{"compound": "monoclinic stannous hydrogen phosphate", "space_group": "No. 14", "system": "Cl on the O site, atomic position 4e: 0.49, 0.08, 0.77", "method": "HSE", "E(+1/-1) - E_VBM [eV]": 2.49, "E_CBM - E(+1/-1) [eV]": 1.96}